Simulation summary

FeTa4P [P4/mcc, no. 124], (001) biaxial strain, ε_∥ = +2.4%, ε_⊥ = 0 by DFT (r2SCAN) => average nearest-neighbour interatomic distance 2.573 Å, shortest Ta–neighbor distance in the first coordination shell 2.590 Å, d_max from Ta to its first coordination shell 3.392 Å
Sn3Ag2CuY3 [P-62m, no. 189], same cell size and shape as Y3CuAg2Al3 by DFT (r2SCAN) => average nearest-neighbour interatomic distance 2.780 Å, average Sn-site bond length (6 nearest neighbors) 2.891 Å
AlNi2V [P4/mmm, no. 123], (001) biaxial strain, ε_∥ = +2%, ε_⊥ = 0 by DFT (r2SCAN) => average nearest-neighbour interatomic distance 2.512 Å, shortest Al–neighbor distance in the first coordination shell 2.488 Å, d_max from Al to its first coordination shell 2.703 Å
Fe2Hf [Fd-3m, no. 227], same cell size and shape as HfMo2 by DFT (PBEsol) => average nearest-neighbour interatomic distance 2.800 Å, average Fe-site bond length (6 nearest neighbors) 2.648 Å
PtCo3Fe [P21/m, no. 11], (001) biaxial strain, ε_∥ = +1.5%, ε_⊥ = 0 by DFT (PBEsol) => average nearest-neighbour interatomic distance 2.455 Å, shortest Co–neighbor distance in the first coordination shell 2.426 Å, d_max from Co to its first coordination shell 2.810 Å
ScSbSe3, freestanding sheet, biaxial in-plane strain ε = -0.8% by DFT (r2SCAN) => average nearest-neighbour interatomic distance 2.723 Å, thickness t measured between outermost atomic centres 6.581 Å, shortest Sc–neighbor distance in the first coordination shell 2.616 Å, d_max from Sc to its first coordination shell 2.868 Å
Cd3HgS3Te [R3m, no. 160], same cell size and shape as HgZn3S3Te by DFT (r2SCAN) => average nearest-neighbour interatomic distance 2.436 Å, average Cd-site bond length (4 nearest neighbors) 2.435 Å
Pd2La [Fd-3m, no. 227], same cell size and shape as YbPd2 by DFT (r2SCAN) (remark: doubtful: two programs disagree under PBEsol) => average nearest-neighbour interatomic distance 2.830 Å, average La-site bond length (16 nearest neighbors) 3.173 Å
rock-salt BaO [Fm-3m], +1.5% shear strain between [001] and [110] by hybrid DFT (HSE06) => average nearest-neighbour interatomic distance 2.764 Å, shortest O–neighbor distance in the first coordination shell 2.764 Å, d_max from O to its first coordination shell 2.764 Å
HfSnW2O10 [Cm], on the lattice of HfVW2O10 by DFT (r2SCAN) => average nearest-neighbour interatomic distance 1.866 Å, average Sn-site bond length (5 nearest neighbors) 1.975 Å
HfBaSe3 [P63/mmc, no. 194], same cell size and shape as BaTiSe3 by DFT (r2SCAN) => average nearest-neighbour interatomic distance 2.810 Å, average Hf-site bond length (6 nearest neighbors) 2.627 Å
Pt3V2S4Se6 [P3m1, no. 156], (0001) biaxial strain, ε_∥ = +1.5%, ε_⊥ = 0 by r2SCAN+D3(BJ) => average nearest-neighbour interatomic distance 2.467 Å, shortest Pt–neighbor distance in the first coordination shell 2.420 Å, d_max from Pt to its first coordination shell 2.500 Å
TiCoCl6 [R-3, no. 148], same cell size and shape as MnTiCl6 by hybrid DFT (HSE06) => average nearest-neighbour interatomic distance 2.369 Å, average Co-site bond length (6 nearest neighbors) 2.499 Å
WSrBa2O6 [C2/m, no. 12], (010) biaxial strain, ε_∥ = +2.25%, ε_⊥ = 0 by hybrid DFT (HSE06) => average nearest-neighbour interatomic distance 2.155 Å, shortest O–neighbor distance in the first coordination shell 1.936 Å, d_max from O to its first coordination shell 1.941 Å
Sn2Cd3Se3Te2 [R-3m], on the lattice of Sn2Ge3Se3Te2 by DFT (r2SCAN) => average nearest-neighbour interatomic distance 2.939 Å, average Cd-site bond length (6 nearest neighbors) 2.953 Å
PbTiBa2O6 [P4/mmm, no. 123], same cell size and shape as Ba2TiRuO6 by DFT (r2SCAN) => average nearest-neighbour interatomic distance 2.112 Å, average Pb-site bond length (6 nearest neighbors) 2.039 Å
nickel cobalt sulfide [Fd-3m, no. 227], (001) biaxial strain, ε_∥ = -3%, ε_⊥ = 0 by DFT (r2SCAN) => average nearest-neighbour interatomic distance 2.131 Å, shortest Ni–neighbor distance in the first coordination shell 2.104 Å, d_max from Ni to its first coordination shell 2.104 Å
InNi2Ce [Fm-3m, no. 225], same cell size and shape as CeAu2In by DFT (PBEsol) => average nearest-neighbour interatomic distance 3.032 Å, average Ni-site bond length (8 nearest neighbors) 3.032 Å
MnNi6 [C2/m], on the lattice of MnFe6 by DFT (PBEsol) => average nearest-neighbour interatomic distance 2.394 Å, average Ni-site bond length (12 nearest neighbors) 2.418 Å
Mn2La2O5 [Pbam, no. 55], sheared by +3% between the [001] and [010] axes by DFT (r2SCAN) => average nearest-neighbour interatomic distance 2.080 Å, shortest O–neighbor distance in the first coordination shell 1.961 Å, d_max from O to its first coordination shell 2.003 Å
ZnPt4Fe [P4/mmm, no. 123], (001) biaxial strain, ε_∥ = -4.5%, ε_⊥ = 0 by DFT (PBEsol) => average nearest-neighbour interatomic distance 2.574 Å, shortest Zn–neighbor distance in the first coordination shell 2.590 Å, d_max from Zn to its first coordination shell 2.621 Å
Pb2InLiO6 [P-31m, no. 162], same cell size and shape as LiGaPb2O6 by DFT (r2SCAN) => average nearest-neighbour interatomic distance 2.080 Å, average In-site bond length (6 nearest neighbors) 2.124 Å
Bi3InAg2 [Amm2, no. 38], (001) biaxial strain, ε_∥ = +1.5%, ε_⊥ = 0 by DFT (r2SCAN) => average nearest-neighbour interatomic distance 3.012 Å, shortest Bi–neighbor distance in the first coordination shell 3.037 Å, d_max from Bi to its first coordination shell 3.647 Å
cobalt digermanide [C2/m, no. 12], same cell size and shape as RuGe2 by DFT (r2SCAN) => average nearest-neighbour interatomic distance 2.441 Å, average Co-site bond length (11 nearest neighbors) 2.678 Å